In5AlP3Sb3 (Amm2), +2.4% uniaxial strain along [010]; AM05; density of states within about 0.4 eV of the Fermi level 0.390 states/eV per atom
Ba<sub>3</sub>Mn<sub>2</sub>S<sub>6</sub> (No. 139), spins ferromagnetic; r²SCAN; density of states within about 0.4 eV of the Fermi level 0.289 states/eV per atom; spin polarisation near the Fermi level 74.87 %; largest spin moment on one atom 3.762 μB